amorphous phase of InGaZnO4 (270 K/ps quench), O atom (bonded to 1 In, 1 Ga and 1 Zn; 3.82 Å from the defect) at an O vacancy (charge 0; the missing O was bonded to 1 In, 1 Ga and 2 Zn; nearest metals Ga at 1.5 Å, In at 1.9 Å, Zn at 2.2 Å, Zn at 2.5 Å and In at 3.5 Å) by LAK on r2SCAN geometries (remark: such values missed their lab check; a learned potential made the glass; the sign means little, as η is near 1) → C_Q(¹⁷O) 4.00 MHz